Q: What does DD-PBE0 on r2SCAN geometries give for a single interstitial Ru atom in a-TiO<sub>2</sub> (in charge state 0, mean value across supercells) (remark: not checked against measurements; a learned potential made the glass; a saddle is unconfirmed)?
A: The activation barrier for moving 10 Å from the ground-state site is 2.21 eV.

Task: estimate the r2SCAN+rVV10 on r2SCAN geometries result for an excess Li atom in borophosphosilicate glass with B/Si = 3/14 and P/Si = 2/14 (in charge state +1, mean value across supercells) (remark: not checked against measurements; the glass is a bond-switching model).
Answer: activation barrier for moving 10 Å from the ground-state site 1.49 eV

Q: What does PBEsol on r2SCAN geometries give for a single interstitial Cu atom in a-Hf<sub>2</sub>Si<sub>2</sub>O<sub>5</sub>N<sub>2</sub> (in charge state 0, mean value across supercells) (remark: not checked against measurements; a learned potential made the glass; charge or spin leaves the guest in some cells)?
A: The activation barrier for moving 10 Å from the ground-state site is 1.67 eV.

Q: What does r2SCAN+rVV10 on r2SCAN geometries give for a single interstitial Ru atom in a-ZrO<sub>2</sub> (in charge state +2, mean value across supercells) (remark: not checked against measurements; a learned potential made the glass; an electronic state is unsure; a lower path may be missing)?
A: The activation barrier for moving 10 Å from the ground-state site is 3.77 eV.

Q: What does DD-PBE0 on r2SCAN geometries give for an extra Ru atom in organosilicate glass (SiCOH) with CH<sub>2</sub> as a quarter of its bridges (in charge state 0, mean value across supercells) (remark: not checked against measurements; the glass is a bond-switching model; an electronic state is unsure)?
A: The activation barrier for moving 10 Å from the ground-state site is 1.74 eV.

Task: estimate the r2SCAN+rVV10 on r2SCAN geometries result for an extra Mg atom in amorphous TiO2 (charge +2, mean over cells) (remark: not checked against measurements; a learned potential made the glass).
Answer: activation barrier for moving 10 Å from the ground-state site 2.36 eV

Q: What does r²SCAN give for an added La atom in a-SiN:H (H content 20 at.%) (in charge state +1, mean value across supercells) (remark: not checked against measurements; the glass is a bond-switching model; a lower path may be missing; the guest binds to a flaw of the glass in some cells)?
A: The activation barrier for moving 10 Å from the ground-state site is 5.26 eV.

Task: estimate the PBEsol on r2SCAN geometries result for a single interstitial Zn atom in a-TiO<sub>2</sub> (in charge state +2, mean value across supercells) (remark: not checked against measurements; a learned potential made the glass).
Answer: activation barrier for moving 10 Å from the ground-state site 1.79 eV